DFT results

With hybrid DFT (HSE06), we obtain for a neutral In antisite on the Au site (site 1 of 3) in tetragonal Ca2Au4InAl3 intermetallic (P-4m2) (30-atom cell) a density of states N(E) averaged over approximately EF ± 0.4 eV of 0.337 states/eV per atom.
With SOGGA, we obtain for a neutral vacant Se site (site 2 of 2) in rhombohedral LaMn4Se8 (lanthanum manganese selenide) (R-3m) (26-atom cell) (remark: doubtful: the cells may differ in a second way, such as a distortion that only some of them made, so their differences needn't come from the stated change) a density of states N(E) averaged over approximately EF ± 0.4 eV of 0.711 states/eV per atom, a spin polarization near EF of 0.18 %, a total spin magnetic moment of the cell of 23.32 μ_B and a highest spin moment of any atom of 3.804 μ_B.